First-principles data

With r²SCAN, we obtain for the Σ5 (310)[001] symmetric tilt GB in CsCl-type NiAl with P on Ni sites (solute concentration per unit boundary area: 1.29 nm⁻²) a min. P-Ni interatomic distance, d_min of 2.14 Å, a min. P-Al interatomic distance, d_min of 2.34 Å and an increase in normal expansion over the pure, solute-free grain boundary of 0.09 Å.